Calculated properties

At the r2SCAN+D3(BJ) level, a neutral Li interstitial in Hf4ZrTi3S16 (P-3m1) (24-atom cell) (remark: doubtful) shows a net spin magnetisation per cell of 0.365 μB and a maximum site-projected spin moment of 0.070 μB. According to DFT (LDA), a neutral Hf vacancy in HfZrO4 (P-4m2) (24-atom cell) has a net spin magnetisation per cell of 4.002 μB and a maximum site-projected spin moment of 0.528 μB. According to BLYP, a neutral vacant Mg site in MgSiO3 (magnesium metasilicate) (C2/m) (30-atom cell) (remark: doubtful: the moment doesn't fit the electron count, so bands are partly filled on this k-mesh) has a net spin magnetisation per cell of 1.79 μB and a maximum site-projected spin moment of 0.520 μB. According to DFT-PBEsol, Rb substituting for Ba (site 1 of 3) in Ba5SrO6 (C2/m) (1 in 10) (remark: doubtful: the moment doesn't fit the electron count, so bands are partly filled on this k-mesh) has a net spin magnetisation per cell of 0.736 μB and a maximum site-projected spin moment of 0.092 μB.